Ni2Mn3O8 (R3m)
functional: r2SCAN meta-GGA
maximum on-site magnetic moment: 2.49 Bohr magnetons
saturation magnetisation μ_0M_s: 0.00 T
min(E_non-FM) − EFM: -72 meV per magnetic atom

U2BC (P21/m)
functional: r2SCAN meta-GGA
remark: the magnetic order is undecided
maximum on-site magnetic moment: 1.16 Bohr magnetons
saturation magnetisation μ_0M_s: 0.00 T
magnitude of the spin polarization at the Fermi level: 0.0 %
min(E_non-FM) − EFM: -1 meV per magnetic atom

tetragonal Cs2F6V (I4/mmm)
functional: r2SCAN meta-GGA
remark: the magnetic order is undecided
maximum on-site magnetic moment: 0.76 Bohr magnetons
saturation magnetisation μ_0M_s: 0.06 T
min(E_non-FM) − EFM: 0.0 meV per magnetic atom

orthorhombic calcium manganese oxide
functional: r²SCAN+U+rVV10
maximum on-site magnetic moment: 2.53 Bohr magnetons
saturation magnetisation μ_0M_s: 0.00 T
min(E_non-FM) − EFM: -22 meV per magnetic atom
lab value: ordered moment 2.7 μB (perovskite, for Mn, 97% of Mn as Mn4+)

rock-salt manganous oxide (Fm-3m)
functional: r²SCAN+U
maximum on-site magnetic moment: 4.25 Bohr magnetons
saturation magnetisation μ_0M_s: 0.00 T
min(E_non-FM) − EFM: -71 meV per magnetic atom
lab value: ordered moment 4.7 μB (rock-salt, for Mn)

monoclinic CrPSe3 (C2/m)
functional: r2SCAN meta-GGA
maximum on-site magnetic moment: 3.53 Bohr magnetons
saturation magnetisation μ_0M_s: 0.00 T
magnitude of the spin polarization at the Fermi level: 0.0 %
min(E_non-FM) − EFM: -22 meV per magnetic atom

rhombohedral Co6H (R-3)
functional: r2SCAN meta-GGA
maximum on-site magnetic moment: 1.79 Bohr magnetons
saturation magnetisation μ_0M_s: 1.85 T
magnitude of the spin polarization at the Fermi level: 60 %
min(E_non-FM) − EFM: 132 meV per magnetic atom

K2FeO3 (C2/c)
functional: r²SCAN+U
maximum on-site magnetic moment: 3.12 Bohr magnetons
saturation magnetisation μ_0M_s: 0.00 T
min(E_non-FM) − EFM: -61.7 meV per magnetic atom

monoclinic CoNa2O3 (C2/m)
functional: r²SCAN+U
maximum on-site magnetic moment: 1.00 Bohr magnetons
saturation magnetisation μ_0M_s: 0.00 T
min(E_non-FM) − EFM: -16 meV per magnetic atom

Rb2TlCrF6 (Fm-3m)
functional: r²SCAN+U
maximum on-site magnetic moment: 2.41 Bohr magnetons
saturation magnetisation μ_0M_s: 0.00 T
min(E_non-FM) − EFM: 0.0 meV per magnetic atom

Ba2CuWO6 (I4/mmm)
functional: r2SCAN meta-GGA
maximum on-site magnetic moment: 0.68 Bohr magnetons
saturation magnetisation μ_0M_s: 0.00 T
min(E_non-FM) − EFM: -33 meV per magnetic atom

tetragonal BFe3N3 (P4mm)
functional: r2SCAN meta-GGA
remark: the magnetic order is undecided
maximum on-site magnetic moment: 3.18 Bohr magnetons
saturation magnetisation μ_0M_s: 0.57 T
magnitude of the spin polarization at the Fermi level: 3 %
min(E_non-FM) − EFM: -79 meV per magnetic atom

monoclinic Be6Fe2O9 (Cm)
functional: r²SCAN+U
maximum on-site magnetic moment: 3.68 Bohr magnetons
saturation magnetisation μ_0M_s: 0.00 T
min(E_non-FM) − EFM: -178 meV per magnetic atom

tetragonal Co2F7Rb (P4/mbm)
functional: r2SCAN meta-GGA
maximum on-site magnetic moment: 3.06 Bohr magnetons
saturation magnetisation μ_0M_s: 0.00 T
min(E_non-FM) − EFM: -50 meV per magnetic atom

Gd3MgH8 (Pm-3m)
functional: r2SCAN meta-GGA
maximum on-site magnetic moment: 6.94 Bohr magnetons
saturation magnetisation μ_0M_s: 1.89 T
magnitude of the spin polarization at the Fermi level: 16 %
min(E_non-FM) − EFM: 22 meV per magnetic atom

tetragonal K2NpO4 (I4/mmm)
functional: r2SCAN meta-GGA
maximum on-site magnetic moment: 0.93 Bohr magnetons
saturation magnetisation μ_0M_s: 0.00 T
min(E_non-FM) − EFM: -13 meV per magnetic atom

V2O3 (C2/m)
functional: r2SCAN meta-GGA
maximum on-site magnetic moment: 1.59 Bohr magnetons
saturation magnetisation μ_0M_s: 0.00 T
magnitude of the spin polarization at the Fermi level: 0.0 %
min(E_non-FM) − EFM: -14 meV per magnetic atom
lab value: V2O3 (monoclinic): ordered moment 1.2 μB (for V, low-temperature phase)

tetragonal Al4Mn3Rh (P4/mmm)
functional: r2SCAN meta-GGA
remark: the magnetic order is undecided
maximum on-site magnetic moment: 3.25 Bohr magnetons
saturation magnetisation μ_0M_s: 0.27 T
magnitude of the spin polarization at the Fermi level: 1 %
min(E_non-FM) − EFM: -45 meV per magnetic atom

hexagonal cobalt cyanamide (P63/mmc)
functional: r2SCAN meta-GGA
maximum on-site magnetic moment: 2.44 Bohr magnetons
saturation magnetisation μ_0M_s: 0.00 T

EuAlO(BO3) (P-6)
functional: r2SCAN meta-GGA
maximum on-site magnetic moment: 6.76 Bohr magnetons
saturation magnetisation μ_0M_s: 1.03 T
min(E_non-FM) − EFM: 1 meV per magnetic atom

orthorhombic MnV (Cmmm)
functional: r2SCAN meta-GGA
maximum on-site magnetic moment: 3.07 Bohr magnetons
saturation magnetisation μ_0M_s: 0.00 T
magnitude of the spin polarization at the Fermi level: 0.0 %

monoclinic Ag3Mn2O8 (C2/m)
functional: r2SCAN meta-GGA
maximum on-site magnetic moment: 0.56 Bohr magnetons
saturation magnetisation μ_0M_s: 0.07 T
magnitude of the spin polarization at the Fermi level: 100 %
min(E_non-FM) − EFM: 24 meV per magnetic atom

orthorhombic Th5C3H4 (Immm)
functional: r2SCAN meta-GGA
maximum on-site magnetic moment: 0.05 Bohr magnetons
saturation magnetisation μ_0M_s: 0.05 T
magnitude of the spin polarization at the Fermi level: 13 %
min(E_non-FM) − EFM: 4.5 meV per magnetic atom

Y2CoZn (Fm-3m)
functional: DFT (PBE)
maximum on-site magnetic moment: 1.00 Bohr magnetons
saturation magnetisation μ_0M_s: 0.08 T
magnitude of the spin polarization at the Fermi level: 10 %
min(E_non-FM) − EFM: 18 meV per magnetic atom